| formula | space group | case | functional | E_form (EF at midgap) [eV] |
|---|---|---|---|---|
| AgCuCdSnSe4 | I-4 | Mg on Cu's site, in the growth that favours it most | r2SCAN+rVV10 with HSE06 band edges | 0.15 |
| M-type LuTaO4 | C2/c | Zr on Lu's site, in the growth that favours it most | r2SCAN with HSE06 band edges | -1.17 |